[HSE06] alpha-aluminum oxide, selenium substituting for oxygen, charge state +4, Se relaxed off-center, resembling an interstitial–vacancy pair: distance from Se to O (the 2 nearest O among the neighbors of Se and of its starting site) = 1.75 Å, stretching force constant between Se and O (the 2 nearest O among the neighbors of Se and of its starting site) = 23.5 eV/Å², distance from Se to Al (the nearest Al among the neighbors of Se and of its starting site) = 2.48 Å, stretching force constant between Se and Al (the nearest Al among the neighbors of Se and of its starting site) = 4.5 eV/Å², distance from Se to Al (the 2nd nearest Al among the neighbors of Se and of its starting site) = 2.83 Å, stretching force constant between Se and Al (the 2nd nearest Al among the neighbors of Se and of its starting site) = 2.8 eV/Å²